First-principles data

[r2SCAN+rVV10] FeVO4 in F222: calculated band gap = 0.00 eV [experimental value: FeVO4 (P-1): optical gap 2.1 eV]
[DFT-HSE06] BaRhCoP2 in I-4m2: calculated band gap = 0.00 eV